Formula & Case & Functional & Remark & NQCC C_Q for ¹⁷O [MHz] & Asymmetry ηQ of the quadrupole coupling tensor \\
\hline
low-density amorphous InGaZnO4 (5.24 g/cm³) & O atom (bonded to 1 In, 1 Ga and 1 Zn at 1.89 to 2.00 Å), quenched, defect-free, sample ID 8 & r2SCAN & such values missed their lab check; a learned potential made the glass & 5.12 & 0.45 \\